First-principles data

LDA run on AuFePd₂ in P4/mmm, 120-degree spiral spin configuration finished: density of states within about 0.4 eV of the Fermi energy = 0.832 states/eV per atom, largest local magnetic moment (spin contribution) = 2.888 μ_B, ΔE vs. the FM-start solution = 89.71 meV per Fe atom
PBEsol run on MgMn₅Se₆ in P-62m finished: density of states within about 0.4 eV of the Fermi energy = 0.536 states/eV per atom, spin polarization P close to the Fermi level = -29.24 %, largest local magnetic moment (spin contribution) = 4.114 μ_B
AM05 run on O₆RuSr₃ in R-3 (remark: doubtful: the average over energy may be far from the value at the Fermi level itself, and can even change the other way) finished: density of states within about 0.4 eV of the Fermi energy = 0.424 states/eV per atom
r2SCAN run on ordered Hf₂.₅Ti₀.₅CN₂ in C2/m, +1.5% (001) biaxial strain, out-of-plane dimension fixed finished: density of states within about 0.4 eV of the Fermi energy = 0.281 states/eV per atom, strain-induced change in total energy = 10.31 meV atom⁻¹, average in-plane stress (tensile positive) = 9.476 GPa
r2SCAN run on Ir3CuAl4 in I4/mmm, I4/mmm order with 42% unlike pairs finished: density of states within about 0.4 eV of the Fermi energy = 0.249 states/eV per atom, E − E(P4/mmm ordering) = 4.816 meV atom⁻¹
LDA run on Al₃CuIrNiY₃ in P-62c finished: density of states within about 0.4 eV of the Fermi energy = 0.802 states/eV per atom
PBEsol run on Ag₂BeSnTe₄ in P1 finished: density of states within about 0.4 eV of the Fermi energy = 0.252 states/eV per atom, E − E(I-42m ordering) = 6.376 meV atom⁻¹
mBEEF run on Pd₃Se₇TeTi in Cm, at the lattice parameters of Pt₃TiTeSe₇ finished: density of states within about 0.4 eV of the Fermi energy = 0.297 states/eV per atom
r2SCAN run on Ag₃BiGa₂Se₆ in C2/m finished: density of states within about 0.4 eV of the Fermi energy = 0.102 states/eV per atom
PBEsol run on Ba3Mg6Pt3Ag2Au in Fmm2, +3% biaxial strain in the (010) plane (remark: doubtful: the average over energy may be far from the value at the Fermi level itself, and can even change the other way) finished: density of states within about 0.4 eV of the Fermi energy = 0.435 states/eV per atom
PBEsol run on Ba2Ir3O8 in C2/m, -1.2% biaxial strain in the (001) plane (remark: doubtful: the average over energy may be far from the value at the Fermi level itself, and can even change the other way) finished: density of states within about 0.4 eV of the Fermi energy = 0.472 states/eV per atom
r2SCAN run on BiCrS₄, atomically thin sheet finished: density of states within about 0.4 eV of the Fermi energy = 0.501 states/eV per atom, spin polarization P close to the Fermi level = 29.43 %, largest local magnetic moment (spin contribution) = 2.701 μ_B
HSE06 run on AuCu₂GeTe₄ in Fmm2 finished: density of states within about 0.4 eV of the Fermi energy = 0.363 states/eV per atom
SCAN run on Ga₃Y in I4/mmm finished: density of states within about 0.4 eV of the Fermi energy = 0.474 states/eV per atom
r2SCAN run on ordered InSb₀.₅As₀.₅ in P-6m2, P = 4 GPa finished: density of states within about 0.4 eV of the Fermi energy = 0.387 states/eV per atom
HSE06 run on Al₅InNSb₅ in P3m1 finished: density of states within about 0.4 eV of the Fermi energy = 0.071 states/eV per atom
PBEsol run on triiron boride in I-42m, +1.5% equibiaxial strain in (001) finished: density of states within about 0.4 eV of the Fermi energy = 0.883 states/eV per atom, spin polarization P close to the Fermi level = 1.20 %, largest local magnetic moment (spin contribution) = 1.915 μ_B, strain-induced change in total energy = 6.047 meV atom⁻¹, average in-plane stress (tensile positive) = 6.944 GPa
r2SCAN+rVV10 run on Al₂AsGa₄N₃P₂ in R3 finished: density of states within about 0.4 eV of the Fermi energy = 0.068 states/eV per atom
TPSS run on ordered Sn₁.₅Ge₃.₅C in Cm finished: density of states within about 0.4 eV of the Fermi energy = 0.308 states/eV per atom
r2SCAN run on Cu₃SbTe₄ in Pmm2, Amm2 configuration finished: density of states within about 0.4 eV of the Fermi energy = 0.445 states/eV per atom
PBEsol run on Al₃Nb₂Ni in P6₃/mmc, -2.4% equibiaxial strain in (10-10) finished: density of states within about 0.4 eV of the Fermi energy = 0.438 states/eV per atom, strain-induced change in total energy = 21.40 meV atom⁻¹, average in-plane stress (tensile positive) = -9.945 GPa
TM run on MgCo2AsP in Fmm2, Fmm2 order finished: density of states within about 0.4 eV of the Fermi energy = 0.447 states/eV per atom, spin polarization P close to the Fermi level = 15.79 %, largest local magnetic moment (spin contribution) = 0.551 μ_B
r2SCAN run on As₅Bi₂Ga₆In in Imm2, +1.5% equibiaxial strain in (001) finished: density of states within about 0.4 eV of the Fermi energy = 0.058 states/eV per atom, strain-induced change in total energy = 3.159 meV atom⁻¹, average in-plane stress (tensile positive) = 1.338 GPa
r2SCAN+rVV10 run on Nb2WReSe8 in Pmm2 finished: density of states within about 0.4 eV of the Fermi energy = 0.369 states/eV per atom, spin polarization P close to the Fermi level = -23.03 %, G_Hill = 31.37 GPa, Young's modulus (Voigt–Reuss–Hill average) = 77.31 GPa, largest local magnetic moment (spin contribution) = 0.461 μ_B, VRH Poisson's ratio = 0.232
HSE06 run on In4SeS in R-3m, at 4 GPa finished: density of states within about 0.4 eV of the Fermi energy = 0.303 states/eV per atom
HSE06 run on Sc2Fe17 in R-3m finished: density of states within about 0.4 eV of the Fermi energy = 0.348 states/eV per atom, spin polarization P close to the Fermi level = -41.21 %, largest local magnetic moment (spin contribution) = 3.000 μ_B
TASK run on Al₄IrPt₃Ta₄ in Amm2, P = 10 GPa finished: density of states within about 0.4 eV of the Fermi energy = 0.470 states/eV per atom
PBEsol run on Al₇Ni₅ in Pmm2 finished: density of states within about 0.4 eV of the Fermi energy = 0.476 states/eV per atom
BEEF-vdW run on AlIn₅P₃Sb₃ in Amm2 finished: density of states within about 0.4 eV of the Fermi energy = 0.398 states/eV per atom
HSE06 run on Al₁₂CuNi in R-3 finished: density of states within about 0.4 eV of the Fermi energy = 0.312 states/eV per atom
MS-PBEl run on Ga₃IrNi₁₂ in P4/mmm finished: density of states within about 0.4 eV of the Fermi energy = 0.821 states/eV per atom, spin polarization P close to the Fermi level = -29.50 %, largest local magnetic moment (spin contribution) = 0.568 μ_B
PBEsol+D3 run on Au₂ClF₃ in C2, C2-ordered, unlike-pair fraction 50% finished: density of states within about 0.4 eV of the Fermi energy = 0.429 states/eV per atom